Calculated properties

Crystal & System & Method & Remark & Change in Gibbs free energy on reaction at 1 bar per gaseous species and 25 °C [eV] & Change in Gibbs free energy on reaction at 1 bar per gaseous species and 400 °C [eV] & Change in Gibbs free energy on reaction at 1 bar per gaseous species and 900 °C [eV] \\
\hline
OSG network (SiCOH) of composition Si32C16O48H32 whose bridging units are 25% CH2 & reaction Si-O + CH3OH → Si-OCH3 + H-O of one molecule with one Si-O bond, breaking one 1.63 Å bond, chosen for its low saddle-point energy, between an attacked Si with 4 O ligands and a leaving O linking 2 Si at an angle of 134° & r2SCAN+rVV10 & this method missed its lab check on reaction energies; the glass is a bond-switching model & 0.44 & 1.06 & 1.85 \\
amorphous phase of HfSiO4 & reaction Hf-O + HBr → Hf-Br + H-O of one molecule with one Hf-O bond, one representative bond, d(Hf–O) = 2.02 Å, forming ∠Hf–O–Hf = 113° and 147°, attacked Hf bound to 6 O, leaving O to 3 Hf & r2SCAN+rVV10 & this method missed its lab check on reaction energies; a learned potential made the glass; other bonds change too; the search is unsure in glasses with a metal; the molecule splits at another bond first; the attacked bond doesn't fully break & 1.52 & 2.13 & 2.94 \\